C₁₁H₁₅CuCl₂N₂O₂ [P1, #1], pressure: 2 GPa by LDA => hole effective mass (harmonic mean over directions) 3.258 m_e
LiSb₃O₄Br₂ [Amm2, #38], (100) plane strained biaxially by -2% by PBEsol => hole effective mass (harmonic mean over directions) 0.687 m_e, strain-induced change in total energy 6.000 meV per atom, average of the two in-plane principal stresses (tension taken as positive) -2.952 GPa
Au₂PbSiS₄ [I222, #23] by LDA => hole effective mass (harmonic mean over directions) 0.739 m_e
CH₂Br₂ [C2/c, #15] by LDA (remark: doubtful) => hole effective mass (harmonic mean over directions) 3.298 m_e